When the first transition state in the aqueous cleavage of the Al-O bond of Al(OH)2(H2O)-OSi(OH)3 (a cluster model of a silicate of Al) by HF with H3O⁺ (3 further explicit waters, etchant at 1 mol/L, its parts already together, a path on which the metal first binds the new group; at this point: Al-F forms and H transfer) is calculated with B3LYP-D4/C-PCM, the Al–O(leaving group) distance is 1.721 Å, the imag. freq. (abs. value) is 79 1/cm, the Al···F distance for the bond being formed is 2.506 Å and the angle between the forming bond and the leaving-group bond is 83 deg.
We ran ωB97X-D3(BJ) on the reactant complex of the gas-phase ligand exchange Ir(acac)(CO)2 + AlI3 → IrI(CO)2 + Al(acac)I2 (singlet; acac: acetylacetonate) and found that its Al-O internuclear distance for the bond formed in going from reactants to products is 1.85 Å and its Al-O MBO (bond formed on reaction) is 0.63.
We ran ωB97X-D3(BJ) on the product complex of the gas-phase ligand exchange Cu(dmap)2 + AlH3 → CuH(dmap) + AlH2(dmap) (doublet; dmap: 1-dimethylamino-2-propoxide) and found that its Al-O internuclear distance for the bond formed in going from reactants to products is 1.78 Å and its Al-O MBO (bond formed on reaction) is 1.27.
When an intermediate of the gas-phase reaction Al(CH3CH(CH3)O)(CH3)2 + cyclo[OSiH2OSiH2OSiH2OSiH2] → Al(OSiH2OSiH2OSiH2OSiH2OCH(CH3)2)(CH3)2 (singlet, with both the old and the new bonds; second reactant: a molecular model of a siloxane ring of four Si; surface modeled: silica) is calculated with ωB97X-D3(BJ), the Al–O distance (bond broken in the reaction) is 1.81 Å, the Mayer bond order of the Al–O bond broken in the reaction is 0.67, the Si–O distance (bond broken in the reaction) is 1.76 Å, the Mayer bond order of the Si–O bond broken in the reaction is 0.78, the Al-O internuclear distance for the bond formed in going from reactants to products is 1.89 Å and the Al-O MBO (bond formed on reaction) is 0.55.
When the first transition state in the aqueous cleavage of the Al-O bond of Al(OH)2(H2O)-OSi(OH)3 (a cluster model of a silicate of Al) by Cl⁻ (3 further explicit waters, etchant at 1 mol/L, a path on which the metal first binds the new group; at this point: Al-Cl forms and H transfer) is calculated with B3LYP-D4/C-PCM, the Al–O(leaving group) distance is 1.904 Å, the imag. freq. (abs. value) is 568 1/cm, the Al···Cl distance for the bond being formed is 2.626 Å and the angle between the forming bond and the leaving-group bond is 179 deg.
We ran B3LYP-D4/C-PCM on the first intermediate in the aqueous cleavage of the Al-O bond of Al(OH)2(H2O)-OSi(OH)3 (a cluster model of a silicate of Al) by HF2⁻ with NH4⁺ (3 further explicit waters, etchant at 1 mol/L, its parts already together, a path on which the metal first binds the new group; at this point: with the bond whole and a new group other than water on the metal) and found that its Al–O(leaving group) distance is 1.742 Å, its internuclear separation R(Al–F) of the new bond is 1.697 Å and its entering group–reaction centre–leaving group bond angle is 111 deg.
When gaseous Al(O)Me⁺ (doublet, cation of: methyloxoaluminium) is calculated with ωB97X-D3(BJ), the Al–O distance is 1.711 Å, the Al–C distance is 1.902 Å and the bond angle ∠(C–Al–O) is 180 deg.
When gaseous Al(OH) (name: hydroxoaluminium) is calculated with ωB97X-D3(BJ), the Al–O distance is 1.678 Å.
When gaseous AlOCl⁻ (doublet, anion of: chlorooxoaluminium) is calculated with ωB97X-D3(BJ), the Al–O distance is 1.634 Å, the Al–Cl distance is 2.225 Å and the bond angle ∠(Cl–Al–O) is 127 deg.
We ran ωB97X-D3(BJ) on the reactant complex of the gas-phase ligand exchange Pt(acac)2 + AlH(CH3)2 → PtH(acac) + Al(acac)(CH3)2 (singlet; acac: acetylacetonate) and found that its Al-O internuclear distance for the bond formed in going from reactants to products is 2.03 Å and its Al-O MBO (bond formed on reaction) is 0.35.
We ran ωB97X-D3(BJ) on the gas-phase protolysis Al(N(CH3)2)3 + CH3OH → Al(N(CH3)2)2(CH3O) + HN(CH3)2 and found that its length of the newly formed Al–O bond in the first product is 1.70 Å, its Mayer's bond order for the new aluminum-oxygen bond in the first-listed product is 1.13, its Al Hirshfeld charge (first product) is 0.62 e, its H–N internuclear separation for the new bond in the second-listed product is 1.01 Å and its H-N Mayer BO (bond formed, product 2) is 0.98.
When gaseous AlOBr⁺ (doublet, cation of: bromooxoaluminium) is calculated with ωB97X-D3(BJ), the Al–O distance is 1.705 Å, the Al–Br distance is 2.134 Å and the bond angle ∠(Br–Al–O) is 180 deg.